Computed values

Cu2InTe3 (Cc), (22-1) surface; r²SCAN+rVV10; γ_surf: 0.55 J/m2
cubic CuRh2Te4 (Fd-3m), (110) facet; r2SCAN meta-GGA; γ_surf: 0.71 J/m2
tetragonal Zn8GeSi7Sb16 (I-4), (212) facet; r2SCAN meta-GGA (remark: may be polar); γ_surf: 0.67 J/m2
tetragonal BaMgBiF (P4/nmm), (103) facet; r²SCAN+rVV10; γ_surf: 0.67 J/m2
CaSn2O3 (Pnma), (102) surface; r2SCAN meta-GGA; γ_surf: 0.57 J/m2
ScMgIn (P-62m), (20-21) surface; r2SCAN meta-GGA; γ_surf: 1.11 J/m2
tetragonal Ag2CuSbSe4 (I-42m), (112) facet; r²SCAN+rVV10; γ_surf: 0.41 J/m2
monoclinic Cu8In7AlSe8S8 (C2), (100) facet; r2SCAN meta-GGA; γ_surf: 0.46 J/m2
hexagonal Sc3Si5 (P-62m), (11-21) facet; r²SCAN+rVV10; γ_surf: 1.31 J/m2
cubic Ru2MoAl (Fm-3m), (221) facet; r2SCAN meta-GGA; γ_surf: 2.44 J/m2
cubic Ni3Zn (Pm-3m), (221) facet; r2SCAN meta-GGA; γ_surf: 2.07 J/m2
cubic LiMgCuAl (F-43m), (111) facet; DFT (PBEsol); γ_surf: 1.05 J/m2
B20 PtAl (P2_13), (210) facet; r2SCAN meta-GGA; γ_surf: 1.85 J/m2
Cu2CdGeTe2Se2 (C2), (100) surface; r²SCAN+rVV10; γ_surf: 0.43 J/m2
Cr2Ru (Fd-3m), (311) surface; r2SCAN meta-GGA; γ_surf: 2.53 J/m2
orthorhombic SbAsSe3 (Pnma), (102) facet; r²SCAN+D4; γ_surf: 0.22 J/m2
HfZr3O8 (P1), (11-1) surface; r2SCAN meta-GGA (remark: may be polar); γ_surf: 1.55 J/m2
Hf2TcPd (Fm-3m), (111) surface; r²SCAN+rVV10; γ_surf: 2.46 J/m2
Si6O11(C4H10N2)(OH)2 (C2/c), (10-1) surface; r2SCAN meta-GGA (remark: perhaps lowered by a distortion); γ_surf: 1.78 J/m2
trigonal Ti2W (P-3m1), (0001) facet; r2SCAN meta-GGA; γ_surf: 2.25 J/m2
hexagonal Th5Tc3 (P6_3/mcm), (0001) facet; r²SCAN+rVV10; γ_surf: 1.42 J/m2
hexagonal NbIrZn (P-62m), (20-21) facet; r2SCAN meta-GGA; γ_surf: 2.25 J/m2
tetragonal Mg4Hg (I4/m), (121) facet; r2SCAN meta-GGA; γ_surf: 0.55 J/m2
LiHfAl6 (P4/mmm), (113) surface; r2SCAN meta-GGA; γ_surf: 1.15 J/m2